DFT results

At the r2SCAN+rVV10 level, SrSbAs (#11) shows an elastic constant (C44) of 18.4 GPa, an elastic constant (C55) of 28.7 GPa, an elastic constant (C66) of 33.4 GPa, an elastic constant (C15) of -5.9 GPa, an elastic constant (C25) of -1.0 GPa and an elastic constant (C35) of 0.8 GPa.